Computed values

monoclinic yttrium niobate (YNbO4) [P21] by PBEsol → mean distance from Nb to its 7 nearest neighbours 2.061 Å
Hf2NbWO8 [P1] by PBE → mean distance from Nb to its 7 nearest neighbours 2.120 Å